Simulation summary

PdNi$_{3}$Si$_{4}$ [Pm] was studied in DFT (PBEsol), where its volume equals 12.5 Å³ per atom.